Computed values

Compound; Symmetry; Case; Functional; Calculated lowest direct bandgap [eV]
InAlPSb; P3m1; on the lattice of InGaPSb; HSE06 hybrid DFT; 0.781
C6H8O2; C2/c; at 2 GPa; DFT-LDA; 2.462
SnZn5SeTe5; Cm; -; HSE06 hybrid DFT; 1.281
C11H7N; P21; +1.5% biaxial strain in the (001) plane; r2SCAN50; 5.823
Fe4Sb4Se3S; P1; at 10 GPa; DFT-LDA; 0.674
C14H12F12I2N2; P-1; -; SCAN+rVV10; 4.212
CSi5; R32; -1% biaxial strain in the (0001) plane; PBEsol0; 2.163
BaMg2P2; I4/mmm; -; B3PW91; 2.423